First-principles data

Within DFT-PBE, the (11-20) surface of Au3AgIn [P3m1] (6.9 Å film) is found to have a D(E) averaged from about 0.2 eV below to about 0.2 eV above E_F of 0.404 states/eV per atom.
The (001) surface of MnP-type NiSi [Pnma] (5.6 Å film) was studied in DFT (LDA), where its D(E) averaged from about 0.2 eV below to about 0.2 eV above E_F equals 0.601 states/eV per atom.
Within r2SCAN+rVV10, the (001) surface of MoPt [Pmma] (14.7 Å film) is found to have a D(E) averaged from about 0.2 eV below to about 0.2 eV above E_F of 0.754 states/eV per atom.
a (11-20)-oriented NiCoGe2Si2 surface [R3m] (t_film = 3.9 Å) was studied in DFT-PBE, where its D(E) averaged from about 0.2 eV below to about 0.2 eV above E_F equals 0.550 states/eV per atom.
Within revPBE, ZrCo2Si2 [I4/mmm] is found to have a D(E) averaged from about 0.2 eV below to about 0.2 eV above E_F of 0.550 states/eV per atom.
Within DFT-PBE, a (110)-oriented film of NiPtCoMn (~8 Å thick, indexed on the ordered crystal's axes, outermost Mn replaced by W) is found to have a D(E) averaged from about 0.2 eV below to about 0.2 eV above E_F of 1.133 states/eV per atom, a degree of spin polarisation around E_F of -31.09 % and a largest single-site spin moment (m_max) of 2.777 Bohr magnetons.
Within DFT-PBEsol, the (010) surface of TiTaAl4 [Amm2] (5.9 Å film) is found to have a D(E) averaged from about 0.2 eV below to about 0.2 eV above E_F of 0.612 states/eV per atom.
Within PW91, the (10-10) surface of CrTaC2 [R-3m] (4.4 Å film) is found to have a D(E) averaged from about 0.2 eV below to about 0.2 eV above E_F of 0.441 states/eV per atom, a degree of spin polarisation around E_F of 19.30 % and a largest single-site spin moment (m_max) of 2.038 Bohr magnetons.